rhombohedral La₂AsTe (space group #166), Va_As⁰, 28-atom simulation cell, with respect to the elemental phases by r²SCAN+D3(BJ)-ATM → E_f 4.66 eV
monoclinic Ir₃SeSTe₄ (space group #8) by LDA → mean density of states in a window of roughly ±0.4 eV centred on EF 0.230 states/eV per atom
orthorhombic Bi₂SSe₂ (space group #62), (001) facet, film 11.2 angstroms in thickness by HSE → CBM depth below vacuum 4.10 eV
monoclinic GeSeS (space group #7) by rev-vdW-DF2 → formation energy -0.30 eV atom⁻¹
tetragonal Cs₂PdH₄ (space group #136), Hᵢ⁰, 28-atom simulation cell, with respect to the elemental phases by LDA (remark: doubtful: it includes the strain energy of another functional's geometry) → E_f 0.54 eV
trigonal CaIrSn (space group #157), Va_Ir⁰ (next to 6 Ca and 3 Sn), simulation box of 27 atoms by r²SCAN → mean density of states in a window of roughly ±0.4 eV centred on EF 0.456 states/eV per atom
orthorhombic MgAsP (space group #33) by r²SCAN → theoretical band gap Eg 1.49 eV
tetragonal MgLa₅Sc₂ (space group #107) by BEEF-vdW → mean density of states in a window of roughly ±0.4 eV centred on EF 1.395 states/eV per atom